Calculated properties

With r2SCAN with HSE06 band edges, we obtain for magnesium at the gallium position in GaCdCuS₃ [Cm, no. 8] a no. of unpaired electrons for defect charge 0 of 1 and a no. of unpaired electrons for defect charge -1 of 0.00.
With r2SCAN with HSE06 band edges, we obtain for Er on Ca's site in wollastonite (CaSiO3) [P-1] (site 2i at 0.03 0.25 0.01) a number of unpaired non-4f electrons (q = +1) of 0.00, a number of unpaired non-4f electrons (q = 0) of 1 and a number of unpaired non-4f electrons (q = -1) of 0.00.